Simulation summary

When the etch step (*O)Si(OH)3 + H2O(g) → *OH + Si(OH)4(g) (H2O breaking the last Si-O back bond; once the site has reacted with 2 H2O) on amorphous SiO2 surface with a coverage of 4.1 OH/nm² (at the Si that starts bonded to O at 1.61, O at 1.61, O at 1.63 and O at 1.65 Å, whose 1.63 Å bond breaks, 1.45 nm² cell) is calculated with RPBE//r2SCAN+rVV10 (remark: r2SCAN+rVV10 missed its lab check on barriers; one patch of a glass that a learned potential made; one site of one small amorphous model; the surface is metastable, as it has a lower form), the activation barrier (from the adsorbed state) is 2.04 eV, the transition-state energy (relative to the separated reactants) is 1.64 eV and the reverse barrier (from the adsorbed products) is 1.85 eV.
When the reaction Cl* + BuSH → SBu* + HCl (BuSH = butanethiol) on β-Si3N4(0001) terminated with 6.0 Cl/nm² and 6.0 NH/nm² (1.50 nm² cell) is calculated with HSE06-D3(BJ)//r2SCAN+rVV10 (remark: r2SCAN+rVV10 missed its lab check on barriers), the activation barrier (from the adsorbed state) is 1.99 eV and the transition-state energy (relative to the separated reactants) is 1.55 eV.
We ran optB88-vdW//r2SCAN+rVV10 on the reaction OH* + aniline → NHPh* + H2O on hydroxylated monoclinic HfO2(-111), with 2.3 terminal OH and 2.3 bridging OH per nm² (1.31 nm² cell) (remark: r2SCAN+rVV10 missed its lab check on barriers; a lower path may exist; an unconfirmed saddle) and found that its activation barrier (from the adsorbed state) is 1.18 eV and its transition-state energy (relative to the separated reactants) is -0.47 eV.
When the etch step (*C)3Si(OH) + HF(g) + H2O(g) → (*C)2SiF(OH) + *CH + H2O(g) (HF breaking the Si-C back bond, with H2O as the proton's relay) on 4H-SiC(0001), with one OH on each top Si atom (0.98 nm² cell) is calculated with HSE06-D3(BJ)//r2SCAN+rVV10 (remark: r2SCAN+rVV10 missed its lab check on barriers; on the hexagonally stacked one of this polytype's two terraces), the activation barrier (from the adsorbed state) is 3.87 eV, the transition-state energy (relative to the separated reactants) is 2.92 eV and the reverse barrier (from the adsorbed products) is 1.57 eV.